First-principles data

DFT-PBEsol run on Pd₂CoFe (100) (I4/mmm), 5.6 Å thin film (remark: doubtful: the result may have an error that comes from the set-up or the analysis) finished: largest on-site spin moment = 3.260 μB
rVV10 run on NiCO₅ (P1), neutral Oᵢ, simulation box of 35 atoms finished: largest on-site spin moment = 1.242 μB
hybrid DFT (HSE06) run on Al₂CuO₄ (I4₁/amd) finished: largest on-site spin moment = 0.825 μB
DFT (r2SCAN) run on VHfO₄ (010) (P2₁/c), 7.7 Å thin film finished: largest on-site spin moment = 1.534 μB